At the hybrid DFT (HSE06) level, Al substituting for Se in free-standing monolayer 2H-MoSe2 (remark: a lower bound, as the guest's own compounds aren't counted; not checked against measurements) shows a formation energy when neutral (Mo-rich, with Al from fcc Al) of 2.15 eV and a formation energy when neutral (Se-rich, with Al from fcc Al) of 3.30 eV. At the ωB97M-V//PBE0-D3(BJ) level, the gas-phase reaction Ga(NiPr2)3 → Ga(NiPr2)2 + NiPr2 (remark: not checked against measurements) shows a bond dissociation enthalpy at 298 K of 293.6 kJ/mol, a Gibbs energy of reaction at 298 K and 1 bar of 223 kJ/mol, a Gibbs energy of reaction at 500 K and 1 bar of 175 kJ/mol and a Gibbs energy of reaction at 700 K and 1 bar of 129 kJ/mol. At the HSE06 on r2SCAN+rVV10 geometries level, a free-standing HfO2 slab (parent phase: polar orthorhombic Pca21, orientation: (100), cation layers: 6) (unpassivated film, in-plane lattice biaxially strained by -1.5%, c is the polar axis) (remark: not checked against measurements; the k-mesh can miss a band edge) shows an ionisation energy (mean of both faces) of 8.55 eV, an electron affinity (mean of both faces) of 3.05 eV and a calculated band gap (counting any surface states) of 5.51 eV. At the rev-vdW-DF2 level, RuF4 on the Al-terminated (100) surface of RuAl precovered with 7.4 C/nm² (slab cell with a surface area of 1.07 nm²) (remark: this method missed its lab check on clean surfaces; the surface itself rearranges; the layer rearranges into a lower form than its reference; the layer has a lower arrangement that the search missed; the search may have missed a lower arrangement of the layer) shows an adsorption energy (negative if bound) of -6.97 eV and a change in adsorption energy from the clean surface (positive if weaker) of 1.41 eV. According to DFT (r2SCAN), Cd solute atom at an B lattice site, coherent TB on (111), in BN (space group F-43m) (rotation-type twin, total supercell charge -1) has a Bader charge of Cd (on the site nearest the fault plane) of 1.08 e, a distance from Cd to its nearest atom (on the site nearest the fault plane) of 1.934 Å, a Bader charge of Cd (far from the fault) of 1.08 e and a distance from Cd to its nearest atom (far from the fault) of 1.938 Å. According to PBEsol ΔSCF on HSE06 geometries, a Si atom (bonded to 1 H at 1.49 Å, 1 O at 1.64 Å and 2 Si at 2.32 to 2.47 Å; bonded to the added H; 1.5 Å into the Si from the interface) at interstitial H (charge 0; spin moment 1 μB; 1.9 Å into the Si from the interface) in a stack of SiO2-covered Si(001) (model #2) (remark: atoms' shifts narrowly missed their lab check; one small model of the interface; the mean of any spin-split line; the frozen core made Si's shifts 12% too large in test molecules) has a core-level Si 2p binding-energy shift (relative to the mean line inside the Si without the defect) of 0.94 eV. At the transition-state theory on r2SCAN+rVV10 level, the reaction Mo(cht)(CO)3 → Mo(cht)(CO)2* + CO* (Mo(cht)(CO)3 = tricarbonyl(cycloheptatriene)molybdenum) at a full inhibitor layer of butylphosphonic acid (bound by BuPO3H2 → PC4H10O3* + ½ H2; 5.6 per nm²) on bare TiN(100) surface (1.78 nm² slab cell, gas phase at 10 Pa) (remark: not checked against measurements; a surface atom is drawn up, over an unknown barrier; from a constrained structure, not a true saddle; its electronic state is in doubt; the final products' energy is unknown; with estimated vibrations) shows a log10 of the net rate per site in s⁻¹, ignoring competing reactions (150 °C) of -103.7, a log10 of the net rate per site in s⁻¹, ignoring competing reactions (250 °C) of -84.5 and a log10 of the net rate per site in s⁻¹, ignoring competing reactions (350 °C) of -71.4. At the PBE0-D3(BJ) level, the gas-phase reaction ZnMe(OiPr) → ZnMe(OH) + propene (remark: not checked against measurements) shows a reaction enthalpy at 298 K of 64.0 kJ/mol and a reaction entropy at 298 K and 1 bar of 176 J/(mol K). According to rev-vdW-DF2, vanadium on W's site beside O on Se's site in free-standing monolayer 2H-WSe2 has a most stable charge with Fermi level in mid gap of -1 e. According to ωB97M-V/SMD//B3LYP-D4, aqueous acidic Si–N hydrolysis in a silicon nitride cluster model (ring Si(OH)2NH(SiH2NH)2, site Si(OH)2-NH, acid H3O⁺) (plus 3 explicit H2O, etchant conc. 1 M, proceeding associatively) (remark: this method missed its lab check; ωB97M-V's Si-N barriers are far below those from measured etch rates) has a Gibbs energy barrier at 25 °C (largest rise from the reactants or any minimum reached first) of 44.9 kJ/mol, a log10 of the Eyring rate per bond in s⁻¹ (25 °C, 1 mol/L of etchant) of 4.9 and a log10 of the second-order Eyring rate constant per bond in L mol⁻¹ s⁻¹ (25 °C, dilute limit) of 4.9. According to PBEsol with a finer k-mesh on r2SCAN+rVV10 geometries, a wurtzite Al0.67Sc0.33N(0001) capacitor with short-circuited Al(111) electrodes (8 cation planes thick, ordered alloy with zigzag chains of the rarer cation, fcc Al strained to fit the film, abrupt single-domain model, with 1/3 F added for each outermost cation at its top interface, polarized toward the top interface) (remark: not checked against measurements; an electrode reconstructed; an electrode reconstructed in the reference capacitor; includes any change in the interface's reconstruction) has an energy change from the stoichiometric interface (relative to F2 at 0 K, uncorrected) of -3.96 eV per F added. At the ωB97M-V//ωB97X-D3(BJ) level, gaseous WCl5(NCMe)⁻ (anion of: (acetonitrile)pentachlorotungsten) shows a ground-state spin multiplicity of 3.